DFT results

Calculations on an unsupported 6-cation-layer Hf<sub>0.5</sub>Zr<sub>0.5</sub>O<sub>2</sub> (101) slab cleaved from the tetragonal P42/nmc phase (3.6 × 3.6 × 5.2 Å indexing cell, Hf,Zr alternating planes, bare, 2 Nd_Hf with 1 V_O per 45 Å² cell, dopants in the sub-surface cation layer) with r²SCAN+rVV10 (remark: not checked against measurements; the doped film is only metastable) yield a mean CN_eff(Nd) of 7.7, an average Nd bond length of 2.393 Å, an average Bader charge of Nd of 2.17 e, a Nd–Nd nearest-neighbour separation of 3.59 Å, a smallest separation between neodymium and a vacant oxygen site of 4.00 Å and an avg. bond-vector change (far from dopants) of 0.05 Å.